Calculated properties

We ran LAK on r2SCAN geometries on an O atom (bonded to 4 In; 2.79 Å from the defect) at interstitial H (charge -1; as H on metal; nearest metals In at 1.9 Å, In at 2.2 Å, In at 2.6 Å, In at 3.2 Å and In at 3.3 Å) in amorphous indium gallium zinc oxide with an atomic ratio of In:Ga:Zn = 10:1:1 (remark: such values missed their lab check; a learned potential made the glass; usually not the lowest form at this charge) and found that its NQCC C_Q for ¹⁷O is 2.06 MHz.
When an O atom (bonded to 2 In and 2 Zn; 2.40 Å from the defect) at an O vacancy (charge +2; the missing O was bonded to 2 In, 1 Ga and 1 Zn; nearest metals Ga at 2.1 Å, In at 2.4 Å, In at 2.5 Å, Zn at 2.7 Å and In at 3.0 Å) in amorphous indium gallium zinc oxide with an atomic ratio of In:Ga:Zn = 4:2:3 is calculated with LAK on r2SCAN geometries (remark: such values missed their lab check; a learned potential made the glass), the NQCC C_Q for ¹⁷O is -1.79 MHz.
When an O atom (bonded to 2 In and 1 Ga; to 2 In and 2 Ga without the defect; 2.64 Å from the defect) at an O vacancy (charge 0; the missing O was bonded to 4 In; nearest metals In at 1.7 Å, In at 2.1 Å, In at 2.5 Å, In at 2.6 Å and Ga at 3.8 Å) in amorphous In-Ga oxide (In:Ga = 1:1) is calculated with LAK on r2SCAN geometries (remark: such values missed their lab check; a learned potential made the glass; includes a lasting rearrangement of the glass; the sign means little, as η is near 1), the NQCC C_Q for ¹⁷O is -1.27 MHz.
We ran LAK on r2SCAN geometries on an O atom (bonded to 3 In and 1 Zn; 2.76 Å from the defect) at interstitial H (charge -1; as H on metal; nearest metals Zn at 1.7 Å, In at 1.9 Å, Zn at 2.7 Å, In at 2.9 Å and Ga at 3.3 Å) in amorphous InGaZnO<sub>4</sub> (remark: such values missed their lab check; a learned potential made the glass; usually not the lowest form at this charge; includes a lasting rearrangement of the glass) and found that its NQCC C_Q for ¹⁷O is 2.35 MHz.
We ran r2SCAN meta-GGA on an O atom (bonded to 1 In, 1 Ga and 1 Zn; to 1 Ga and 2 Zn without the defect; 3.73 Å from the defect) at an O vacancy (charge +2; the missing O was bonded to 1 Ga and 3 Zn; nearest metals Zn at 2.0 Å, Zn at 2.5 Å, Zn at 2.7 Å, Ga at 2.8 Å and Ga at 3.1 Å) in amorphous In-Ga-Zn oxide (In:Ga:Zn = 1:3:6) (remark: such values missed their lab check; a learned potential made the glass; includes a lasting rearrangement of the glass) and found that its NQCC C_Q for ¹⁷O is 4.05 MHz and its electric field gradient asymmetry parameter is 0.77.
We ran LAK on r2SCAN geometries on an O atom (bonded to 1 Ga and 3 Zn; 3.18 Å from the defect) at an O vacancy holding two H (charge +2; as one H on metal and a hydroxyl; the missing O was bonded to 2 Ga and 1 Zn; nearest metals Ga at 1.7 Å, Ga at 2.1 Å, Zn at 2.2 Å, Zn at 3.3 Å and Zn at 3.5 Å) in amorphous Ga-Zn oxide (Ga:Zn = 1:1) (remark: such values missed their lab check; a learned potential made the glass) and found that its NQCC C_Q for ¹⁷O is 3.10 MHz.
We ran r2SCAN meta-GGA on an O atom (bonded to 2 In and 1 Ga; 3.08 Å from the defect) at an O vacancy holding one H (charge +1; as H on metal; the missing O was bonded to 2 In and 1 Ga; nearest metals Ga at 1.6 Å, In at 2.2 Å, In at 2.6 Å, In at 3.2 Å and In at 3.6 Å) in amorphous indium gallium zinc oxide with an atomic ratio of In:Ga:Zn = 3:1:1 (remark: such values missed their lab check; a learned potential made the glass) and found that its NQCC C_Q for ¹⁷O is 5.49 MHz and its electric field gradient asymmetry parameter is 0.39.
We ran r2SCAN with semicore states on an O atom (bonded to 2 In and 1 Ga at 1.83 to 2.19 Å) in amorphous indium-gallium oxide (3:1 In:Ga) (undefected host, quenched structure no. 1) (remark: such values missed their lab check; a learned potential made the glass) and found that its NQCC C_Q for ¹⁷O is 4.88 MHz.
When an O atom (bonded to 4 In; 3.10 Å from the defect) at interstitial H (charge +1; as a hydroxyl; nearest metals Zn at 2.4 Å, Zn at 2.4 Å, In at 2.5 Å, Zn at 2.8 Å and In at 2.9 Å) in amorphous In-Ga-Zn oxide (In:Ga:Zn = 5:1:6) is calculated with HSE06 on r2SCAN geometries (remark: such values missed their lab check; a learned potential made the glass), the NQCC C_Q for ¹⁷O is 4.11 MHz.
When an O atom (bonded to 3 Ga at 1.86 to 1.93 Å) in amorphous Ga<sub>2</sub>O<sub>3</sub> (undefected host, quenched structure no. 2) is calculated with r2SCAN with semicore states (remark: such values missed their lab check; a learned potential made the glass), the NQCC C_Q for ¹⁷O is 5.93 MHz.
We ran r2SCAN with semicore states on an O atom (bonded to 2 In and 1 Ga at 1.87 to 2.13 Å) in amorphous indium gallium zinc oxide with an atomic ratio of In:Ga:Zn = 2:1:1 (undefected host, quenched structure no. 1) (remark: such values missed their lab check; a learned potential made the glass) and found that its NQCC C_Q for ¹⁷O is 2.20 MHz.
We ran r2SCAN meta-GGA on an O atom (bonded to 1 In, 1 Ga and 1 Zn; 2.54 Å from the defect) at an O vacancy holding two H (charge +2; as one H on metal and a hydroxyl; the missing O was bonded to 2 In, 1 Ga and 1 Zn; nearest metals Ga at 1.7 Å, In at 2.2 Å, Zn at 2.6 Å, In at 2.7 Å and Ga at 3.7 Å) in amorphous indium gallium zinc oxide with an atomic ratio of In:Ga:Zn = 1:3:2 (remark: such values missed their lab check; a learned potential made the glass) and found that its NQCC C_Q for ¹⁷O is 5.01 MHz and its electric field gradient asymmetry parameter is 0.19.
When an O atom (bonded to 1 Ga and 3 Zn; 3.70 Å from the defect) at interstitial H (charge -1; as H on metal; nearest metals Zn at 1.6 Å, Zn at 1.8 Å, Ga at 2.8 Å, Ga at 2.9 Å and Ga at 3.1 Å) in amorphous gallium-zinc oxide (1:2 Ga:Zn) is calculated with r2SCAN meta-GGA (remark: such values missed their lab check; a learned potential made the glass; usually not the lowest form at this charge), the NQCC C_Q for ¹⁷O is -3.87 MHz and the electric field gradient asymmetry parameter is 0.67.
We ran r2SCAN meta-GGA on an O atom (bonded to 2 Ga and 1 Zn at 1.83 to 2.03 Å) in amorphous indium gallium zinc oxide with an atomic ratio of In:Ga:Zn = 1:2:1 (undefected host, quenched structure no. 4) (remark: such values missed their lab check; a learned potential made the glass) and found that its NQCC C_Q for ¹⁷O is -5.50 MHz and its electric field gradient asymmetry parameter is 0.74.
When an O atom (bonded to 2 In and 2 Zn; 3.37 Å from the defect) at an O vacancy (charge 0; the missing O was bonded to 1 In and 3 Zn; nearest metals In at 1.7 Å, Zn at 1.7 Å, Zn at 1.7 Å, Zn at 2.6 Å and Zn at 3.3 Å) in amorphous indium-zinc oxide (1:1 In:Zn) is calculated with r2SCAN meta-GGA (remark: such values missed their lab check; a learned potential made the glass), the NQCC C_Q for ¹⁷O is 2.58 MHz and the electric field gradient asymmetry parameter is 0.70.
When an O atom (bonded to 4 In; 3.94 Å from the defect) at interstitial H (charge -1; as a hydroxyl; nearest metals Zn at 2.6 Å, In at 2.7 Å, In at 2.8 Å, In at 3.0 Å and Ga at 3.2 Å) in amorphous In-Ga-Zn oxide (In:Ga:Zn = 2:2:1) is calculated with r2SCAN meta-GGA (remark: such values missed their lab check; a learned potential made the glass; metals trap two of the electrons, and in HSE06 such forms are almost never as stable as charge +1; includes a lasting rearrangement of the glass), the NQCC C_Q for ¹⁷O is -3.22 MHz and the electric field gradient asymmetry parameter is 0.51.